C14H16CdN10O8 in No. 2 by r2SCAN+rVV10 shifted to the HSE06 gap => index of refraction at 58° to the a-axis for a wavelength of 589 nm 1.49, n (λ = 589 nm, E at 46° to b) 1.87, index of refraction at 35° to the a-axis for a wavelength of 589 nm 2.10
C14H20Cl4N2O4U in No. 2 by r2SCAN+rVV10 shifted to the HSE06 gap => n (λ = 589 nm, E at 42° to b) 1.61, principal index of refraction at λ = 589 nm with vibration direction 45° from c 1.77, n (λ = 589 nm, E at 48° to b) 1.78
Nb8FeMn3O24 in No. 3 by r2SCAN+U shifted to the HSE06 gap => n_b(589 nm) 2.35, refractive index n for 589 nm light polarised nearly normal to the b–c plane 2.45, principal index of refraction at λ = 589 nm with vibration direction 3° from c 2.49
C7H6Cl2N2S in No. 2 by r2SCAN+rVV10 shifted to the HSE06 gap => n (λ = 589 nm, E at 47° to b) 1.67, n (λ = 589 nm, E at 43° to b) 1.91, principal index of refraction at λ = 589 nm with vibration direction 33° from c 2.13
GaSbO3 in Cc by r2SCAN shifted to the HSE06 gap => n_b(589 nm) 2.03, index of refraction at 51° to the a-axis for a wavelength of 589 nm 2.03, principal index of refraction at λ = 589 nm with vibration direction 29° from c 2.11
NpAc2Cs3Te6 in No. 12 by r2SCAN+rVV10 shifted to the HSE06 gap => RI at 589 nm (close to the ab-plane normal) 2.37, n_b(589 nm) 2.51, index of refraction at 3° to the a-axis for a wavelength of 589 nm 2.59
Zn3AsAt3 in Pm by r2SCAN+rVV10 shifted to the HSE06 gap => n_b(589 nm) 2.85, index of refraction at 23° to the a-axis for a wavelength of 589 nm 2.89, principal index of refraction at λ = 589 nm with vibration direction 23° from c 2.91
BiSr4SbO in No. 107 by r2SCAN shifted to the HSE06 gap+SOC => ordinary index n_o at 589 nm (E ⊥ c) 3.28, n (E ∥ c, λ = 589 nm) 3.40
AlYS3 in No. 62 by r2SCAN shifted to the HSE06 gap => real part of the refractive index for E ∥ a at 589 nm 2.74, n_b(589 nm) 2.69, n (E ∥ c, λ = 589 nm) 2.69
Li3MnVP4O14 in No. 1 by r2SCAN+U shifted to the HSE06 gap => index of refraction at 53° to the a-axis for a wavelength of 589 nm 1.61, principal index of refraction at λ = 589 nm with vibration direction 44° from c 1.64, principal index of refraction at λ = 589 nm with vibration direction 46° from c 1.66
Be8Rb6O11 in No. 2 by r2SCAN shifted to the HSE06 gap => index of refraction at 45° to the a-axis for a wavelength of 589 nm 1.61, n (λ = 589 nm, E at 37° to b) 1.61, principal index of refraction at λ = 589 nm with vibration direction 46° from c 1.63
PbGa2UCl8 in P2/m by r2SCAN+rVV10 shifted to the HSE06 gap => principal index of refraction at λ = 589 nm with vibration direction 31° from c 1.90, n_b(589 nm) 1.98, index of refraction at 36° to the a-axis for a wavelength of 589 nm 2.05
Hf3Lu4O12 in No. 2 by r2SCAN shifted to the HSE06 gap => n (λ = 589 nm, E at 53° to b) 2.00, index of refraction at 29° to the a-axis for a wavelength of 589 nm 2.03, n (λ = 589 nm, E at 39° to b) 2.04
RbAgZnCl4 in P21/m by r2SCAN+rVV10 shifted to the HSE06 gap => n_b(589 nm) 1.75, index of refraction at 43° to the a-axis for a wavelength of 589 nm 1.76, principal index of refraction at λ = 589 nm with vibration direction 25° from c 1.79
C12H21F2NO3S in P21 by r2SCAN+rVV10 shifted to the HSE06 gap => principal index of refraction at λ = 589 nm with vibration direction 36° from c 1.56, n_b(589 nm) 1.61, index of refraction at 12° to the a-axis for a wavelength of 589 nm 1.62
C5H3NO5 in No. 15 by r2SCAN+rVV10 shifted to the HSE06 gap => index of refraction at 18° to the a-axis for a wavelength of 589 nm 1.71, principal index of refraction at λ = 589 nm with vibration direction 36° from c 1.96, n_b(589 nm) 2.12
Na2BaMnP2O8 in No. 164 by r2SCAN+U shifted to the HSE06 gap => ordinary index n_o at 589 nm (E ⊥ c) 1.67, n (E ∥ c, λ = 589 nm) 1.69
Sr4GeSe5 in No. 79 by r2SCAN+rVV10 shifted to the HSE06 gap => ordinary index n_o at 589 nm (E ⊥ c) 2.62, n (E ∥ c, λ = 589 nm) 2.54
AgFe2I2Br6 in P-1 by r2SCAN+U+rVV10 shifted to the HSE06 gap => principal index of refraction at λ = 589 nm with vibration direction 38° from c 2.05, index of refraction at 38° to the a-axis for a wavelength of 589 nm 2.24, n (λ = 589 nm, E at 47° to b) 2.63
VPO4·2H2O in No. 14 by r2SCAN+U shifted to the HSE06 gap => principal index of refraction at λ = 589 nm with vibration direction 48° from c 1.66, index of refraction at 19° to the a-axis for a wavelength of 589 nm 1.68, n_b(589 nm) 1.68
C8H12NO5PS2 in P21/m by r2SCAN+rVV10 shifted to the HSE06 gap => index of refraction at 36° to the a-axis for a wavelength of 589 nm 1.58, n_b(589 nm) 1.75, principal index of refraction at λ = 589 nm with vibration direction 18° from c 1.85
Sr2HoPaBi4 in P2/m by r2SCAN+rVV10 shifted to the HSE06 gap => refractive index n for 589 nm light polarised nearly normal to the b–c plane 3.22, n_b(589 nm) 3.88, principal index of refraction at λ = 589 nm with vibration direction 4° from c 3.46
PuBr2Cl2 in Cmmm by r2SCAN+rVV10 shifted to the HSE06 gap => real part of the refractive index for E ∥ a at 589 nm 1.99, n_b(589 nm) 2.30, n (E ∥ c, λ = 589 nm) 2.23
ThLiRbCl6 in No. 163 by r2SCAN+rVV10 shifted to the HSE06 gap => ordinary index n_o at 589 nm (E ⊥ c) 1.66, n (E ∥ c, λ = 589 nm) 1.64